{"compound": "gaseous SiMe(SiH3)", "system": "name: methyl(silyl)silicon", "method": "ωB97M-V without VV10//ωB97X-D3(BJ)", "remark": "not checked against measurements", "static isotropic electronic polarizability α_iso [Å³]": 12.0}
{"compound": "silicon (Si)", "system": "Zn substitutional, charge -2, no free-carrier scattering", "method": "HSE06 (partly with r²SCAN force constants) + T-matrix and Boltzmann transport", "remark": "the same calculation in r2SCAN missed its lab check on dopants that give free carriers", "number density of defects degrading the 300 K lattice thermal conductivity by 10% [cm^-3]": 5.4e+18, "number density of defects degrading the 300 K lattice thermal conductivity by 50% [cm^-3]": 1.2e+20}
{"compound": "InGaZnO4 (R3m) with Si on 4% of the In sites (4.9×10²⁰ cm⁻³)", "system": "crystal with Ga and Zn in separate layers, periodic array of neutral dopants, at the undoped r2SCAN lattice, no spin-orbit coupling", "method": "LAK on r²SCAN geometries", "remark": "not checked against measurements", "εF − εc for rigid undoped-host bands at matched electron concentration [eV]": 0.762, "DOS(EF) of the pristine host under equivalent rigid-band electron doping [per eV per cm³]": 1.2e+21}
{"compound": "amorphous phase of HfSiO₄", "system": "reaction Hf-O + HCl → Hf-Cl + H-O of one molecule with one Hf-O bond, at one 2.24 Å bond picked as typical, with the attacked Hf bonded to 6 O, and the leaving O to 1 Si and 2 Hf at angles of 104° and 127° to the bond", "method": "r²SCAN on r²SCAN+rVV10 geometries", "remark": "the same calculation in r2SCAN+rVV10 missed its lab check on reaction energies; a learned potential made the glass; other bonds change too; the search is unsure in glasses with a metal; the molecule splits at another bond first; the attacked bond doesn't fully break", "ΔEr with respect to the isolated gas molecule and the empty glass host (exothermic if < 0) [eV]": 0.77}
{"compound": "amorphous phase of In-Ga-Zn-O with 4:1:1 cation stoichiometry", "system": "In atom (bonded to 6 O at 2.06 to 2.47 Å), defect-free, quenched sample 4", "method": "r²SCAN with semicore states", "remark": "such values missed their lab check, which had only other elements; a learned potential made the glass", "indium-115 quadrupolar coupling C_Q [MHz]": 217}
{"compound": "single gas-phase pair of neutral O and Hf atoms", "system": "lowest electronic state found, relative to the separate atoms", "method": "scalar-relativistic Hartree-Fock", "remark": "not checked against measurements", "potential energy of interaction with the atoms 0.2 Å apart [eV]": 9071.3, "potential energy of interaction with the atoms 0.25 Å apart [eV]": 5532.7, "potential energy of interaction with the atoms 0.3 Å apart [eV]": 3592.5, "potential energy of interaction with the atoms 0.35 Å apart [eV]": 2401.5, "potential energy of interaction with the atoms 0.4 Å apart [eV]": 1648.4, "potential energy of interaction with the atoms 0.45 Å apart [eV]": 1165.6}
{"compound": "bare GaN(101̄0) surface", "system": "reaction Sc (adatom) + Ga (top layer) → Sc (top layer) + Ga (adatom) (an adatom's exchange into the top layer), 1.32 nm² cell", "method": "transition-state theory on HSE06-D3(BJ)//r²SCAN+rVV10", "remark": "not checked against measurements", "log k (base 10, s⁻¹), 700 °C": 10.7, "log k (base 10, s⁻¹), 900 °C": 11.1, "log k (base 10, s⁻¹), 1100 °C": 11.3}
{"compound": "e + GeBr₂I₂ → I + GeBr₂I+ + 2e (dissociative ionization, gas phase)", "method": "r²SCAN-D4//ωB97X-D3(BJ)", "remark": "not checked against measurements", "thermochemical threshold at 0 K [eV]": 10.26}
{"compound": "reaction Ru(CH3C(CH2)C(CH2)CH2)* → Ru* + CH3C(CH2)C(CH2)CH2* on Ru/Si-terminated CsCl-type RuSi(110)", "method": "harmonic transition-state theory on rev-vdW-DF2", "remark": "this method missed its lab check on barriers; a much lower path may exist; DFT didn't follow the whole path", "log10 of the forward rate coefficient in s⁻¹ at 200 °C": -16.3, "log10 of the forward rate coefficient in s⁻¹ at 300 °C": -11.0, "log10 of the forward rate coefficient in s⁻¹ at 400 °C": -7.3, "log10 of the reverse reaction rate per site in s⁻¹ at unit coverages and 300 °C": 0.8}
{"compound": "N-doped m-HfO₂ (P21/c), 3.12% of anion sites substituted, with 1.56% compensating O vacancies", "system": "stress-free, Hf32O61N2 cell", "method": "r²SCAN+rVV10", "remark": "not checked against measurements", "average ion-clamped dielectric constant ε∞": 4.65}
{"compound": "zinc-blende SiGe", "space_group": "F-43m", "system": "P on Ge's site next to a vacancy of Si, an ordered alloy, charge -1, spin 1, about C3v symmetry, nucleus: Si with 4 Ge at 2.40 Å, 6.17 Å from the atom with the most spin, mean of 3 alike", "method": "HSE06", "remark": "the ground state is unsure; the isotropic part lacks core polarization", "A_iso(²⁹Si) [MHz]": -4.53, "b(²⁹Si) (A∥ = a + 2b) [MHz]": -0.67}
{"compound": "elementary step SiH₃N(CH₃)₂* + * → SiH₂N(CH₃)₂* + H* on Mo(321)", "method": "optB88-vdW//rev-vdW-DF2", "remark": "the same calculation in rev-vdW-DF2 missed its lab check; it probably has a faster way to split", "Ea from the adsorbed reactant [eV]": 0.05, "ETS − E(gas-phase reactant) [eV]": -2.74}
{"compound": "(Ca, V)-codoped w-AlN with Ca on 16.7% and V on 8.33% of cation sites", "system": "stress-free, one quasi-random Al36Ca8V4N48 cell, lowest unconstrained path found for polarization reversal in 48 formula units", "method": "r²SCAN+rVV10", "remark": "not checked against measurements", "polarization reversal barrier [meV per formula unit]": 74.0}
{"compound": "gas-phase reaction SeH(NEtMe) → SeH(NHMe) + C2H4", "method": "transition-state theory on ωB97M-V//PBE0-D3(BJ)", "remark": "not checked against measurements", "log10 of the HPL rate constant k∞ in s⁻¹ at 200 °C": -18.0, "log10 of the HPL rate constant k∞ in s⁻¹ at 300 °C": -12.5, "log10 of the HPL rate constant k∞ in s⁻¹ at 400 °C": -8.6}
{"compound": "gas-phase reaction InCl2(OSiMe3) → InCl2 + OSiMe3", "method": "a collision-limit estimate on ωB97M(2)//PBE0-D3(BJ)", "remark": "not checked against measurements", "upper limit of log10 k∞ (k∞ in s⁻¹) at 200 °C": -21.2, "upper limit of log10 k∞ (k∞ in s⁻¹) at 300 °C": -14.0, "upper limit of log10 k∞ (k∞ in s⁻¹) at 400 °C": -9.0}
{"compound": "single gas-phase pair of neutral Na and Hf atoms", "system": "lowest electronic state found, relative to the separate atoms", "method": "scalar-relativistic ωB97M-V", "remark": "not checked against measurements; lacks spin-orbit coupling, which matters here", "potential energy of interaction with the atoms 0.9 Å apart [eV]": 139.3, "potential energy of interaction with the atoms 1 Å apart [eV]": 92.32, "potential energy of interaction with the atoms 1.1 Å apart [eV]": 62.19, "potential energy of interaction with the atoms 1.2 Å apart [eV]": 42.18, "potential energy of interaction with the atoms 1.3 Å apart [eV]": 28.64, "potential energy of interaction with the atoms 1.4 Å apart [eV]": 19.63}
{"compound": "loss of F⁻ from gaseous TaOF₃⁻ to give TaOF₂", "method": "ωB97M-V//ωB97X-D3(BJ)", "remark": "not checked against measurements", "ΔE_diss(0 K) [eV]": 4.16}
{"compound": "amorphous gallium zinc oxide with an atomic Ga:Zn ratio of 1:5", "system": "Zn atom (bonded to 3 O; 3.89 Å from the defect) at an O vacancy (charge +2; the missing O was bonded to 4 Zn; nearest metals Zn at 1.9 Å, Zn at 2.4 Å, Zn at 2.7 Å, Zn at 2.8 Å and Ga at 3.1 Å)", "method": "HSE06 on r²SCAN geometries", "remark": "such values missed their lab check; a learned potential made the glass; includes a lasting rearrangement of the glass", "nuclear quadrupole coupling constant C_Q of ⁶⁷Zn [MHz]": 53.4}
{"compound": "platinum cluster (n = 3) on a bare GaN(101̄0) substrate", "system": "lowest form found, unreacted with the surface", "method": "rev-vdW-DF2", "remark": "the same calculation in r2SCAN+rVV10 missed its lab check; the program warned about an electronic state", "average energy per atom needed to remove all atoms of the cluster from the surface to vacuum as free atoms [eV]": 4.51}
{"compound": "α-cristobalite SiO2(101) with 4.9 single silanols per nm²", "system": "O atom (in C4H9Cl2HfO; bonded to C and Hf; accepting an H bond from O) of the adsorbed product of the step O-HfCl3* + tBuOH → O-HfCl2(OtBu)* + HCl (earlier: HfCl4 binds at O-H and loses Cl as HCl), coverage 0.61 per nm²", "method": "HSE06 ΔSCF on r²SCAN+rVV10 geometries", "remark": "its lab check passed, but had no case like this; the product may have lower forms", "O 1s BE (vs. E_vac of the adsorbate-free surface, one-point calibration to experiment) [eV]": 536.90, "O 1s chemical shift referenced to the substrate's own O 1s line [eV]": -1.05}
{"compound": "amorphous phase of In-Ga-Zn-O with 1:1:2 cation stoichiometry", "system": "Zn atom (bonded to 4 O; 3.43 Å from the defect) at an O vacancy holding one H (charge -1; as H on metal; the missing O was bonded to 2 Ga and 1 Zn; nearest metals In at 1.8 Å, Zn at 2.1 Å, Ga at 2.7 Å, In at 3.0 Å and Ga at 3.1 Å)", "method": "LAK on r²SCAN geometries", "remark": "such values missed their lab check; a learned potential made the glass; it may ionize in a larger cell; metals trap two of the electrons, and in HSE06 such forms are almost never as stable as charge +1; the sign means little, as η is near 1", "nuclear quadrupole coupling constant C_Q of ⁶⁷Zn [MHz]": -16.1}
{"compound": "amorphous phase of In-Ga-Zn-O with 3:1:2 cation stoichiometry", "system": "In atom (bonded to 6 O at 2.11 to 2.33 Å), defect-free, quenched sample 3", "method": "r²SCAN", "remark": "such values missed their lab check, which had only other elements; a learned potential made the glass", "indium-115 quadrupolar coupling C_Q [MHz]": -168, "ηQ": 0.70}
{"compound": "Al impurity at the coincidence interface of (110)-oriented Mo and (0001)-oriented Ru", "system": "one solute atom per 1.05 nm², matched at 15:16 surface cells, rotated by 24.7°, Ru strained by 3% and 0.9%", "method": "r²SCAN", "remark": "not checked against measurements; an idealized interface, with no sites tried inside the Ru", "ΔE_seg for the most stable segregation site, bulk Mo substitutional reference (negative = attractive) [eV]": -0.25}
{"compound": "gas-phase dissociative ionization e⁻ + SiH3(dmae) → SiH2(dmae) + H⁺ + 2 e⁻", "system": "dmae: 2-dimethylaminoethoxo", "method": "r²SCAN-D4//ωB97X-D3(BJ)", "remark": "not checked against measurements", "thermochemical threshold at 0 K [eV]": 17.21}
{"compound": "an isolated pair of neutral C and Te atoms", "system": "lowest electronic state found, relative to the separate atoms", "method": "scalar-relativistic CCSD(T)", "remark": "not checked against measurements", "potential energy of interaction with the atoms 1 Å apart [eV]": 60.37, "potential energy of interaction with the atoms 1.1 Å apart [eV]": 37.16, "potential energy of interaction with the atoms 1.2 Å apart [eV]": 21.37, "potential energy of interaction with the atoms 1.3 Å apart [eV]": 10.87, "potential energy of interaction with the atoms 1.4 Å apart [eV]": 4.097, "potential energy of interaction with the atoms 1.5 Å apart [eV]": -0.127}
{"compound": "TiC", "space_group": "Fm-3m", "system": "Co migration by the vacancy mechanism, on Ti's site, paired with a vacancy of Ti", "method": "r²SCAN", "remark": "not checked against measurements; an upper bound; a lower path may be missing; activation energies built on it missed their lab check", "migration barrier in all three dimensions [eV]": 5.62, "highest transition-state energy among the impurity hops, referenced to the ground-state impurity–vacancy complex [eV]": 4.33}
{"compound": "La-for-Hf substitution in a monoclinic HfO₂(001) stack with Ti₃AlC(001) electrodes on both sides", "system": "5.3 Å from the electrode's outer plane at interface 1, in the monoclinic HfO2, at a site bonded to 7 O, 7.5×10¹³ per cm²", "method": "r²SCAN", "remark": "one site in one model", "equilibrium defect charge state at the electrode's Fermi level [e]": -1, "Bader electron transfer from the defect to the electrode": -0.22, "qB(La), the net Bader charge [e]": 2.14, "closest-neighbor bond length of the La atom, to O [Å]": 2.24}
{"compound": "first-order saddle point on the gas-phase ligand-exchange pathway from SiF₄ + Al(C₂H₅)₃ to SiF₃CH₂CH₃ + Al(C₂H₅)₂F", "system": "singlet path", "method": "ωB97X-D3(BJ)", "r_Si–F (breaking bond) [Å]": 1.66, "bond order (Mayer) of the Si–F bond undergoing cleavage": 0.85, "r_Al–C (breaking bond) [Å]": 2.04, "bond order (Mayer) of the Al–C bond undergoing cleavage": 0.73, "forming Si–C bond length [Å]": 2.42, "Mayer bond order (MBO) of the Si–C bond being formed": 0.41}
{"compound": "adsorbate-free α-Al₂O₃(0001)", "system": "ordered monolayer of the thiol C11H24OS (R-SH → RS* + H*, R = 11-hydroxyundecyl, H* on a surface anion), 3.41 molecules per nm², 2 per cell", "method": "rev-vdW-DF2", "remark": "this kind of calculation missed its lab check", "height of the monolayer's topmost atom above that of the uncoated surface, excluding hydrogen atoms [Å]": 11.4}
{"compound": "polar orthorhombic HfO₂ (space group 29) with a cation-site Ti fraction of 6.25%", "system": "(001) film at 0% biaxial strain, one quasi-random Hf30Ti2O64 cell, single domain, axis 1 the long one and 3 along the polarization as counted from fluorite", "method": "PBEsol", "remark": "not checked against measurements", "piezoelectric coefficient e33 [C/m2]": -1.50, "piezoelectric coefficient e31 [C/m2]": -2.12, "piezoelectric coefficient e32 [C/m2]": -1.70, "piezoelectric coefficient e15 [C/m2]": -0.38, "piezoelectric coefficient e24 [C/m2]": 0.70}
{"compound": "gas-phase ion-pair formation e⁻ + Sb(OMe) → Sb⁻ + OCH3⁺ (rearranged) + e⁻", "method": "ωB97M-V//ωB97X-D3(BJ)", "remark": "not checked against measurements", "thermochemical threshold at 0 K [eV]": 8.57}
{"compound": "fluorine interstitial defect in amorphous In-Ga-Zn oxide of metal composition In:Ga:Zn = 3:2:1", "system": "at a site where it rests at charge -1 as a fluoride ion, with F bonded to Zn at 2.09 Å, In at 2.15 Å, In at 2.34 Å, Fermi level at the conduction band minimum, against ½F2", "method": "HSE06 (relaxed in HSE06)", "remark": "a learned potential made the glass; not checked against measurements; one site in one model", "E_form, charge state -1 [eV]": -3.12}